Calculated properties

Task: estimate the r²SCAN+rVV10 result for Cu2HgSiTe3Se [Cm] (at 300 K).
Answer: median mean free path Λ of thermal energy carriers 57 nm, median vg of heat-carrying phonons 1.7 km/s and median lifetime of heat-carrying phonons 29 ps

Q: What does r²SCAN and PBEsol+U give for orthorhombic MgScVS4 [Imma]?
A: The strongest IR peak position is 240 cm-1, the intensity of the strongest IR band is 1027 km/mol, the combined IR intensity of all vibrational modes is 4200 km/mol and the max. polar LO freq. is 410 cm-1.